DFT results

| Formula | Symmetry | System | Theory | Result | experiment |
|---|---|---|---|---|---|
| GaAl$_7$N$_8$ | Cm | (001)-oriented surface | r²SCAN | surface energy 2.30 J/m² | - |
| Hf(CN2)2 | Pbcn | La on Hf's site | the study of a defect (r²SCAN, against HSE06's band edges, with one trapped carrier's self-interaction removed) | defect's formation energy in mid-gap, under the growth that favours it 1.51 eV | - |
| CdZn$_4$Te$_5$ | P3m1 | Ag$_{Cd}$ | the study of a defect (r²SCAN+rVV10, along one configuration coordinate) | width of the defect's emission band at half its height, at 300 K 0.23 eV; defect's Huang-Rhys factor 9.4 | - |
| Ho$_5$ZnIn$_4$ | P4/mmm | - | r²SCAN | volume 25.0 Å³ per atom | - |
| hexagonal close-packed nickel | - | (0001)-oriented surface | r²SCAN | surface energy 2.04 J/m² | Ni (Fm-3m): mean surface energy = 2.3 J/m² |
| zinc germanate (Zn$_2$GeO$_4$) | P4$_1$22 | (110)-oriented surface | r²SCAN | surface energy 1.19 J/m² | - |
| Tl$_2$ThSe$_3$ | P2$_1$/m | (10$\bar{2}$)-oriented surface | r²SCAN+rVV10 | surface energy 0.27 J/m² | - |
| Ag$_2$HgGeSe$_4$ | I$\bar{4}$ | - | r²SCAN+rVV10 | density 6.39 g/cm³; energy above competing phases 16 meV/atom; cohesive energy 2.97 eV/atom | - |